Calculated properties

At the TASK on r2SCAN geometries level, SnO2 (P42/mnm) doped on the Sn site at an atomic ratio Ta/(Ta + Sn) = 2.08% (5.7×10²⁰ cm⁻³) (periodic neutral impurities, r2SCAN lattice of the undoped host, spin-orbit coupling neglected) (remark: not checked against measurements) shows a mean energy of the lowest Ta d level in the conduction band (above the valence band edge) of 3.93 eV, a bottom of the lowest Ta d level in the conduction band (above the valence band edge) of 3.90 eV, a top of the lowest Ta d level in the conduction band (above the valence band edge) of 4.02 eV, a filling of the lowest Ta d level in the conduction band of 0.0 % and a share on Ta of the lowest Ta d level in the conduction band of 61 %.

According to HSE06 on r2SCAN geometries, Ta-substituted SnO2 (P42/mnm, Sn-site dopant fraction x = 6.25%, N_Ta = 1.7×10²¹ cm⁻³) (periodic neutral impurities, r2SCAN lattice of the undoped host, spin-orbit coupling neglected) (remark: not checked against measurements) has a mean energy of the lowest Ta d level in the conduction band (above the valence band edge) of 4.60 eV, a bottom of the lowest Ta d level in the conduction band (above the valence band edge) of 4.60 eV, a top of the lowest Ta d level in the conduction band (above the valence band edge) of 4.61 eV, a filling of the lowest Ta d level in the conduction band of 0.0 % and a share on Ta of the lowest Ta d level in the conduction band of 59 %.

According to HSE06 on r2SCAN geometries, Ta-substituted In2O3 (Ia-3, 6.25% of the In sublattice, dopant concentration 1.9×10²¹ cm⁻³) (ordered array of neutral impurities, 6 nearest-neighbor O, pure host's r2SCAN lattice, local symmetry 2, spin-orbit coupling neglected) (remark: not checked against measurements; another form is close in energy, and other methods may prefer it) has a mean energy of the lowest Ta d level in the conduction band (above the valence band edge) of 5.34 eV, a bottom of the lowest Ta d level in the conduction band (above the valence band edge) of 5.33 eV, a top of the lowest Ta d level in the conduction band (above the valence band edge) of 5.36 eV, a filling of the lowest Ta d level in the conduction band of 0.0 % and a share on Ta of the lowest Ta d level in the conduction band of 51 %.